Simulation summary

According to LDA, monoclinic NiPdGeSi (space group Pm, no. 6) has a Pd-site bond length averaged over the 10 nearest neighbours of 2.626 Å.